Calculated properties

aqueous [Co(C3H6NO3)(H2O)4]⁺, octahedral, quartet, ligand bound by 1 amine N and 1 carboxyl O, protonated at alcohol O; ligand, in any protonation state: L-serinate
functional: ωB97M-V/SMD//B3LYP-D4 with no outer waters
Wiberg index of the cobalt–carboxyl oxygen bond: 0.20
Co-N(amine) bond order (Wiberg): 0.21
minimum cobalt–water Wiberg bond index: 0.14
max. WBI(Co–OH2): 0.16